First-principles data

Within LDA, a 2D sheet of hafnium zirconium tin sulfide (HfZrSn2S8) (Pm) (1 monolayer) is found to have an ionization potential (IP) of 6.78 eV.
Within PW91, the (010) surface of GeSc2Se2Te2 (Imm2) (8.7 Å film) is found to have an ionization potential (IP) of 4.90 eV.
yttrium lutetium oxide (YLuO3) (R3c) was studied in LDA, where its calculated E_gap equals 4.48 eV.
Within PBEsol, MoCrSi2 (P21) (remark: doubtful) is found to have an electronic DOS in a window of about ±0.2 eV centered on the Fermi energy of 0.750 states/eV per atom.
The (010) surface of C5HfNbTa2Zr (Imm2) (film 9.0 angstroms in thickness) was studied in r2SCAN, where its WF equals 3.44 eV.
The (010) surface of SnSi2Ge3 (Imm2) (12.1 Å film, hydrogen-capped) was studied in r2SCAN, where its calculated direct band gap equals 0.831 eV.
Within MACE-MPA-0 (machine-learned potential), carbon substituting for nitrogen in barium nitride (BaN2) (C2/c) (1 out of 16) is found to have a substitutional energy of 0.07 eV.
Within PBE, Ni (Fm-3m) is found to have a net magnetic moment μ of 0.65 μ_B/atom. In the lab, it shows a saturation moment per atom of 0.6 μB (bulk value).
The (11-20) surface of alpha-CW (film 5.8 angstroms in thickness) was studied in PBE, where its calculated E_gap equals 0.00 eV. As measured, bulk CW (P-6m2) has a band gap of 0 eV (a metal, no gap).
Within r2SCAN, MnP-type CrP (Pnma) is found to have an electronic DOS in a window of about ±0.4 eV centered on the Fermi energy of 0.795 states/eV per atom.
Within PBE+D3(BJ), a sheet of HfSnS2Se2 (Pm) (1 layer) is found to have a heat of formation of -0.85 eV per atom.
Within LDA (VWN), CsCl-type DyMg is found to have a net magnetic moment μ of 2.39 μ_B/atom.